{"formula": "TlW gate on a-ZrO2", "xc": "r²SCAN", "remark": "a learned potential made the glass; this method failed a lab check: effective work function on HfO₂", "effective work function [eV]": 4.078}
{"formula": "Nb3Te on top of 6H-SiC(0001)", "xc": "r²SCAN", "interface energy [J/m²]": 1.81}
{"formula": "Cu2As on top of ZnO(10-10)", "xc": "r²SCAN", "interface energy [J/m²]": 1.05}
{"formula": "Hg0.375Zn0.0625Cd0.5625Se–GaSb heterointerface, coherently strained to (110)-oriented GaSb", "xc": "HSE06 + spin-orbit coupling", "remark": "this method failed a lab check: barrier for electrons", "electron barrier from the first layer into the second [eV]": 1.039}
{"formula": "P63/mmc Na3P(10-10)/P-3m1 MgAl2C2(0001) stack", "xc": "r2SCAN+rVV10", "work of separation [J/m²]": 0.51, "shortest distance across [Å]": 2.55, "interface dipole [eV]": -1.17}
{"formula": "MgB2 on InGaAs2(110)", "xc": "r2SCAN with HSE06 band edges", "remark": "this method failed its lab check", "electron barrier [eV]": -0.04, "hole barrier [eV]": 0.55}
{"formula": "largely disordered Mg3Pt gate on a-Al2O3, interfacial oxygen 2 nm⁻²", "xc": "r2SCAN with HSE06 band edges", "remark": "a learned potential made the glass; doubtful", "hole barrier [eV]": 4.864}
{"formula": "Pnma SrRuO3(010)/Fm-3m Ba2MgWO6(100) Schottky contact", "xc": "r2SCAN+rVV10 with HSE06 band edges", "remark": "this method failed a lab check: a barrier's change between two metals on one substrate", "electron barrier [eV]": 1.45, "hole barrier [eV]": 2.84}
{"formula": "I4/mmm WSi2(110)/P-3m1 Pr2O3(0001) stack", "xc": "r2SCAN+rVV10", "shortest distance across [Å]": 1.77, "interface dipole [eV]": 1.61}
{"formula": "P21/m In6S7(101) with a R-3m NaTmS2(0001) overlayer", "xc": "r2SCAN+rVV10 with HSE06 band edges", "remark": "4f levels left out", "valence offset (film less substrate) [eV]": -0.61, "conduction offset (film less substrate) [eV]": 1.85}
{"formula": "F-43m SiC(111)B with a R-3m NaRhO2(0001) overlayer", "xc": "r2SCAN+rVV10 with HSE06 band edges", "valence offset (film less substrate) [eV]": -1.10, "conduction offset (film less substrate) [eV]": -0.08}
{"formula": "GdB6 on top of 4H-SiC(0001)", "xc": "r2SCAN with HSE06 band edges", "remark": "this method failed its lab check; 4f levels left out", "electron barrier [eV]": 0.37, "hole barrier [eV]": 2.77}
{"formula": "IrGe on top of GaSb(110)", "xc": "r2SCAN with HSE06 band edges", "remark": "this method failed a lab check: a barrier's change between two contacts on one III–V crystal; this method failed a lab check: a barrier's change between two nitrides or other such compounds on Si or Ge", "electron barrier [eV]": 0.43, "hole barrier [eV]": 0.10}
{"formula": "IrPt gate on a-Al2O3", "xc": "r²SCAN", "remark": "a learned potential made the glass", "work function of the parted electrode [eV]": 5.316, "unrelaxed work of separation [J/m²]": 1.282}
{"formula": "CoSi on top of β-Ga2O3(001)", "xc": "r2SCAN with HSE06 band edges", "remark": "this method failed its lab check", "electron barrier [eV]": 0.69, "hole barrier [eV]": 3.49}
{"formula": "Fm-3m Rh(111)/R-3m PdCoO2(01-15) stack", "xc": "r2SCAN+rVV10", "work of separation [J/m²]": 2.91, "shortest distance across [Å]": 2.13, "contact potential [eV]": 0.79}